transition-state theory on optB88-vdW//r2SCAN+rVV10 gives RuO4 adsorbed on a full inhibitor layer of thiophene (bound by thiophene → C4H3S* + ½ H2; 3.9 per nm²), less one molecule per cell, on TiN(100) (clean surface) (supercell area of 1.78 nm²) (remark: not checked against measurements; its electronic state is in doubt; with estimated vibrations) an activation energy of non-dissociative desorption at 250 °C (Arrhenius) of 4.36 eV, a log10 of the molecular desorption rate constant in s⁻¹ at 150 °C of -34.2, a log10 of the molecular desorption rate constant in s⁻¹ at 250 °C of -24.3 and a log10 of the molecular desorption rate constant in s⁻¹ at 350 °C of -17.5.
optB88-vdW//rev-vdW-DF2 predicts that the elementary step CH3NC(CH3)NCH* + O* → CH3NC(CH3)NC* + OH* on Ir(111) (remark: not checked against measurements) has a Δ_rE for separately adsorbed species of 0.14 eV.
DD-PBE0 on HSE06 geometries gives Se on Si's site next to a vacancy of Si in diamond cubic Si (space group Fd-3m) (charge -1, spin 1/2, about Cs symmetry, nucleus: Si with 3 Si at 2.36 to 2.43 Å, with the most spin, mean of 2 alike) (remark: sensitive to the k-mesh) a local spin population from Voronoi analysis of 0.224 electrons.
HSE06 ΔSCF on r2SCAN+rVV10 geometries predicts that a Zn atom (in C2H5Zn; bonded to C, and to Ge of the surface) of reacted ZnEt2 (split into C2H5Zn (on Ge) and C2H5 (on Ge)) on bare (100)-oriented germanium surface with asymmetric dimers in a primitive (2×2) pattern (surface coverage 0.78 nm⁻²) (remark: not checked against measurements; other products may be lower) has a core-level Zn 2p3/2 binding-energy shift (relative to Zn bonded to 2 C in gaseous ZnEt2) of -1.50 eV.
r2SCAN+rVV10//rev-vdW-DF2 gives CC(O)O* on Ru(0001) (remark: the same calculation in rev-vdW-DF2 missed its lab check) a ΔE_f (vs. CH4(g), H2O(g), H2(g)) of 3.22 eV.
r2SCAN + a Boltzmann size-effect model gives CrB-type vanadium monoboride ((111) single crystal, transport along [10-1], fully diffuse surface scattering (p = 0)) (remark: not checked against measurements; its bulk resistivity comes from a calculation that missed its lab check) a square-wire resistivity at 295 K and 5 nm linewidth of 40.4 micro-ohm cm, a square-wire resistivity at 295 K and 10 nm linewidth of 25.8 micro-ohm cm and a square-wire resistivity at 295 K and 20 nm linewidth of 18.3 micro-ohm cm.
optB88-vdW//rev-vdW-DF2 gives the reaction Rh(CH2CHCH2)2* → Rh(CH2CHCH2)(CH2CCH2)* + H* on Si-terminated MnP-type RhSi(011) (axes b < a < c) (remark: this method puts whole depositions too far uphill) a Δ_rE for separately adsorbed species of -0.01 eV.
DD-RSH-CAM predicts that H in an interstitial position (H(i)) in monoclinic diarsenic tritelluride (remark: a lower state may be missing; this method missed its lab check) has a highest stable charge q of 1 e and a lowest stable net charge of -1 e.
HSE06 predicts that Ga12PdY4 (space group Im-3m, No. 229) (structure optimized with r2SCAN) has a product of bulk resistivity and electron mean free path, ρ₀λ, for constant mean free path of 26.8 ×10⁻¹⁶ Ω m².
HSE06-D3(BJ)//r2SCAN+rVV10 predicts that the etch step (*N)2SnF2 + H2O(g) → (*N)SnF2(OH) + *NH (H2O breaking the Sn-N back bond; once the site has reacted with 1 HF; Sn in place of the reacting Si atom; the site also has a dative bond to *NH2) on β-Si3N4(0001) with 6.0 NH2 and 6.0 NH per nm² (1.50 nm² cell) has a calculated electronic gap of the starting thin slab model, counting surface states of 4.42 eV, a vacuum-aligned HOMO level of the starting slab of -5.31 eV, a lowest unoccupied level of the slab relative to the vacuum level before reaction of -0.89 eV and a calculated bandgap of the thin slab with surface states in the adsorbed-product configuration of 4.70 eV.
r2SCAN with a full core hole gives an O atom (neighbours Ga at 1.84 Å (which has 4 O), Ga at 1.90 Å (5 O), Ga at 1.91 Å (3 O); 3.06 Å from the defect) at an O vacancy (charge 0; the missing O was bonded to 3 Ga; nearest metals Ga at 1.5 Å, Ga at 1.7 Å, Ga at 2.2 Å, Ga at 3.3 Å and Ga at 3.5 Å) in amorphous-phase Ga2O3 (spectral broadening 1 eV, measured ZnO peak used as the energy calibration standard) (remark: not checked against measurements; a learned potential made the glass) an O K-edge absorption intensity at the top of peak 1 of 4 (as a cross section) of 0.94 Mb, a X-ray absorption cross-section σ at the 2nd of 4 O K-edge peaks of 1.00 Mb, a σ_peak (O K-edge XAS, peak 3 of 4) of 0.49 Mb and an O K-edge absorption cross section at the 4th of 4 peaks of 0.32 Mb.
r2SCAN+rVV10//rev-vdW-DF2 gives bond scission in SiFCH3* giving CH3* and SiF* on C49-TiSi2(021) terminated by Si atoms (lattice constants a < c < b) (remark: the same calculation in rev-vdW-DF2 missed its lab check) a reaction barrier measured from the adsorbed reactant of 1.23 eV.
r2SCAN (VASP) gives Au substituting for Ag at an intrinsic stacking fault (ISF) on (111) in Ag (metallic silver) (space group Fm-3m, No. 225) a Bader charge of Au at the site nearest the fault plane of -0.4 e, a distance from Au on the site closest to the fault plane to its nearest Ag neighbor of 2.907 Å, an off-center displacement of Au at the site closest to the fault plane of 0.00 Å, a gold Bader net charge away from the fault (bulk-like site) of -0.4 e, a minimum Au–Ag distance far from the fault plane of 2.906 Å and an off-center displacement of Au far from the fault of 0.00 Å.
a collision-limit estimate on CCSD(T)//PBE0-D3(BJ) predicts that the gas-phase reaction AsH2(tBu) → AsH(tBu) + H (remark: not checked against measurements) has a log10 of the upper-bound first-order rate constant (s⁻¹) in the high-pressure limit at 200 °C of -17.3, a log10 of the upper-bound first-order rate constant (s⁻¹) in the high-pressure limit at 300 °C of -11.3 and a log10 of the upper-bound first-order rate constant (s⁻¹) in the high-pressure limit at 400 °C of -7.1.
HSE06 on r2SCAN+rVV10 geometries predicts that antipolar orthorhombic (Pbca) Hf0.5Zr0.5O2 with Ga on 12.5% of the cation sites and Nb on 12.5% of the cation sites (stress-free, one quasi-random Hf12Zr12Ga4Nb4O64 cell) (remark: not checked against measurements) has a calculated E_g (counting any defect levels) of 4.52 eV.
PBEsol gives Y–Ti co-doped polar o-phase HfO2 (Pca2_1) with Y on 6.25% and Ti on 3.12% of cation sites, compensated by vacancies on 1.56% of O sites (unstressed, one Hf29Y2TiO63 special quasi-random structure, single-domain, long axis labelled 1, positive 3 along the polarization relative to the fluorite parent phase) (remark: not checked against measurements) an elastic stiffness C11 of 368 GPa, an elastic stiffness C22 of 380 GPa, an elastic stiffness C33 of 383 GPa, an elastic stiffness C23 of 130 GPa, an elastic stiffness C13 of 118 GPa and an elastic stiffness C12 of 147 GPa.
ωB97M-V/SMD//B3LYP-D4 gives the aqueous cleavage of the Si-N bond of Si(SiH3)2(NH2)-NHSiH3 (a cluster model of silicon-rich nitride) by acid hydrolysis with H3O⁺ (1 M etchant, 3 more waters treated explicitly, associative channel) (remark: this method missed its lab check) a Gibbs free energy of association of the separated reactants into the reactant complex at 25 °C of -7.7 kJ mol⁻¹, a ΔG at 25 °C from the separated reactants to the first transition state (Si–O bond formation with hydrogen transfer) of 12.4 kJ mol⁻¹, a Gibbs free energy at 25 °C of adduct intermediate Int1 referenced to the infinitely separated reactants of 10.6 kJ mol⁻¹, a free energy at 25 °C of the second activated complex (2 hydrogen transfers) relative to the sum of the individual reactant free energies of 23.5 kJ mol⁻¹, a relative free energy at 25 °C of the adduct formed as the second intermediate, with the sum of the isolated reactants set to zero of -27.3 kJ mol⁻¹ and a relative Gibbs energy of the post-reaction complex (25 °C, separated reactants as zero) of -17.8 kJ mol⁻¹.
ωB97M-V/SMD//B3LYP-D4 predicts that the aqueous cleavage of the Ge-Ge bond of GeH2F-GeH3 (a cluster model of germanium) by OH⁻ (3 further explicit waters, etchant at 1 mol/L, associative path) (remark: this method missed its lab check; no saddle was found, so a constrained structure stands in for it) has a ΔG(separated reactants → TS2) for Ge–Ge bond cleavage at 25 °C of 64.8 kJ mol⁻¹.
optB88-vdW//rev-vdW-DF2 predicts that the reaction AlHCl* → AlCl* + H* on Al/Sc-terminated Al3Sc(111) (remark: this method puts whole depositions too far uphill) has a Δ_rE for separately adsorbed species of -0.08 eV.
ωB97X-D3(BJ) predicts that the gas-phase protolysis ScCp3 + HCOOH → Sc(HCOO)Cp2 + CpH has an entropy of reaction at 298 K and 1 bar of 25.0 J/(mol K) and a zero-point vibrational energy contribution to the heat of reaction of -3.3 kJ mol⁻¹.
HSE06+rVV10 on r2SCAN+rVV10 geometries gives a single Pt atom on free-standing graphene with an N-doped divacancy (4 rim C atoms replaced by N) (remark: the same calculation in r2SCAN+rVV10 missed its lab check) an E_b at the lowest-energy site, relative to the free atom (positive = bound) of 8.02 eV and an energy of the lowest-energy site referenced to the adatom on the pristine sheet of -6.42 eV.
PBEsol gives bcc-Mo(110)/O/bcc-Mo(110) with an interfacial O areal density of 28.5 nm⁻² (stacking from bottom to top, close-packed rows parallel) (remark: the same calculation in r2SCAN missed its lab check; an idealized interface; the parted faces rebuild; a lower structure may exist) a work of separation at the weakest cut of 0.93 J m-2.
ωB97X-D3(BJ) predicts that gaseous nPrNH2⁺ (doublet, cation of: propylamine) has a vibrational zero-point energy of 3.275 eV.
HSE06 on r2SCAN geometries predicts that an O atom (bonded to 3 Ga; 2.67 Å from the defect) at an O vacancy holding one H (charge +1; as H on metal; the missing O was bonded to 3 Ga; nearest metals Ga at 2.0 Å, Ga at 2.2 Å, Ga at 2.7 Å, Ga at 3.0 Å and Ga at 3.3 Å) in amorphous In-Ga oxide (In:Ga = 1:5) (remark: such values missed their lab check; a learned potential made the glass; includes a lasting rearrangement of the glass) has a ¹⁷O quadrupole coupling C_Q (eQV_zz/h) of 5.08 MHz.